Computed values

crystal	space group	functional	formation energy [eV per atom]
Ti13Ir4Pd15N6	Pm-3m	PBEsol	-0.94
ordered WTe0.25S1.75	R3m, no. 160	r2SCAN+D4	-0.80
Os3Te2Se6	R-3, no. 148	r²SCAN	-0.13
H2BPO5	P1, no. 1	r2SCAN+rVV10	-2.03
orthorhombic Y2TiO5	Pnma, no. 62	HSE06	-3.60
SrAs2O6	P-31m	HSE06	-1.82
LiAgInAlO4	P2_1/m, no. 11	r²SCAN	-2.02
ordered Hf0.5Zr0.5NCl	R3m, no. 160	r²SCAN	-2.13